Calculated properties

Formula & Space group & Method & Result \\
\hline
KO4TiY & Pbcm & DFT-r2SCAN & mean Bader basin volume (K) 18.5 Å³; mean Bader basin volume (Y) 12.4 Å³; mean Bader basin volume (Ti) 7.0 Å³; mean Bader basin volume (O) 14.1 Å³ \\
NiIrCu2 & C2/m & DFT-r2SCAN & mean Bader basin volume (Ni) 10.6 Å³; mean Bader basin volume (Ir) 16.3 Å³; mean Bader basin volume (Cu) 10.6 Å³ \\
CaNi2Ga3 & Cmcm & DFT-r2SCAN & mean Bader basin volume (Ca) 14.4 Å³; mean Bader basin volume (Ni) 14.9 Å³; mean Bader basin volume (Ga) 17.6 Å³ \\
Mn2VO4 & Cm & r2SCAN+U & mean Bader basin volume (Mn) 9.4 Å³; mean Bader basin volume (V) 8.7 Å³; mean Bader basin volume (O) 12.8 Å³ \\
AsB2Nb4Sn & P-6m2 & DFT-r2SCAN & mean Bader basin volume (Nb) 13.9 Å³; mean Bader basin volume (Sn) 24.7 Å³; mean Bader basin volume (B) 12.7 Å³; mean Bader basin volume (As) 19.9 Å³ \\
AsLa8Sb4Te3 & R-3m & r2SCAN+rVV10 & mean Bader basin volume (La) 24.4 Å³; mean Bader basin volume (Sb) 44.1 Å³; mean Bader basin volume (As) 39.0 Å³; mean Bader basin volume (Te) 43.0 Å³ \\
LaSe3Yb & Cmcm & r2SCAN+rVV10 & mean Bader basin volume (La) 21.7 Å³; mean Bader basin volume (Yb) 15.1 Å³; mean Bader basin volume (Se) 32.3 Å³ \\
Cu3Ni3Te8 & R-3m & DFT-r2SCAN & mean Bader basin volume (Cu) 15.6 Å³; mean Bader basin volume (Ni) 12.4 Å³; mean Bader basin volume (Te) 29.6 Å³ \\
ZrV2Mn3 & P4/mmm & DFT-r2SCAN & mean Bader basin volume (Zr) 17.3 Å³; mean Bader basin volume (V) 12.4 Å³; mean Bader basin volume (Mn) 16.6 Å³ \\
AuF6NaRb2 & I4/m & DFT-r2SCAN & mean Bader basin volume (Rb) 24.9 Å³; mean Bader basin volume (Na) 7.8 Å³; mean Bader basin volume (Au) 16.3 Å³; mean Bader basin volume (F) 15.6 Å³ \\
Al2NiPd5 & Pbam & DFT-r2SCAN & mean Bader basin volume (Ni) 11.2 Å³; mean Bader basin volume (Pd) 17.5 Å³; mean Bader basin volume (Al) 6.6 Å³ \\
Ac3CeCs4S8 & R-3m & r2SCAN+rVV10 & mean Bader basin volume (Cs) 38.7 Å³; mean Bader basin volume (Ce) 21.4 Å³; mean Bader basin volume (Ac) 25.3 Å³; mean Bader basin volume (S) 36.1 Å³ \\